Calculated properties

Within r²SCAN+rVV10, TaIrSi (No. 62) is found to have a B<sub>0</sub> of 285 GPa.
Within r²SCAN+rVV10, Y<sub>8</sub>ZrN<sub>6</sub> (No. 148) is found to have a B<sub>0</sub> of 111 GPa.
Ag<sub>18</sub>MnN<sub>6</sub>Se<sub>5</sub>O<sub>18</sub> (No. 1) was studied in DFT-r2SCAN, where its B<sub>0</sub> equals 56 GPa.
Within DFT-r2SCAN, V<sub>6</sub>NiRh (No. 200) is found to have a B<sub>0</sub> of 224 GPa.
ordered ScSe<sub>0.75</sub>S<sub>0.25</sub> (No. 65) was studied in r²SCAN+rVV10, where its B<sub>0</sub> equals 94 GPa.
Within DFT-r2SCAN, B2 LiAg is found to have a B<sub>0</sub> of 47 GPa.
Within DFT-r2SCAN, Zr<sub>4</sub>SiC<sub>2</sub> (No. 63) is found to have a B<sub>0</sub> of 168 GPa.
Li2FeW2O8 (P-1) was studied in r²SCAN+rVV10, where its B<sub>0</sub> equals 119 GPa.
Mg3VO4 (P2/c) was studied in r²SCAN+U, where its B<sub>0</sub> equals 171 GPa.
Within DFT-r2SCAN, ZrZnAl2 (P4/mmm) is found to have a B<sub>0</sub> of 112 GPa.
Within DFT-r2SCAN, Rb<sub>3</sub>LaSb<sub>2</sub>O<sub>6</sub> (No. 164) is found to have a B<sub>0</sub> of 37 GPa.
ζ′-Au<sub>5</sub>Sn was studied in DFT-r2SCAN, where its B<sub>0</sub> equals 130 GPa.
Within DFT-r2SCAN, Ir<sub>2</sub>Si<sub>3</sub> (No. 194) is found to have a B<sub>0</sub> of 210 GPa.
Within DFT-r2SCAN, LaAg<sub>2</sub>Bi<sub>2</sub> (No. 63) is found to have a B<sub>0</sub> of 61 GPa.
Within r²SCAN+rVV10, Ca<sub>3</sub>Au<sub>3</sub>In (No. 62) is found to have a B<sub>0</sub> of 60 GPa.
La<sub>2</sub>BiCuS<sub>5</sub> (No. 62) was studied in DFT-r2SCAN, where its B<sub>0</sub> equals 74 GPa.
FeGa<sub>15</sub>Si<sub>8</sub>Te<sub>8</sub> (No. 5) was studied in r²SCAN+rVV10, where its B<sub>0</sub> equals 57 GPa.
ZrAgIn2 (P4/mmm) was studied in DFT-r2SCAN, where its B<sub>0</sub> equals 96 GPa.
Ga<sub>3</sub>O<sub>3</sub>(AsO<sub>4</sub>) (No. 160) was studied in r²SCAN+rVV10, where its B<sub>0</sub> equals 164 GPa.
KFeP (No. 129) was studied in r²SCAN+rVV10, where its B<sub>0</sub> equals 35 GPa.
Within DFT-r2SCAN, Co<sub>3</sub>Ni<sub>9</sub>P<sub>4</sub> (No. 1) is found to have a B<sub>0</sub> of 205 GPa.
Ta3Os2 (Cmm2) was studied in DFT-r2SCAN, where its B<sub>0</sub> equals 289 GPa.
Within DFT-r2SCAN, In3PTe3 (Cm) is found to have a B<sub>0</sub> of 33 GPa.
Within DFT-r2SCAN, CoAl4 (Cmmm) is found to have a B<sub>0</sub> of 118 GPa.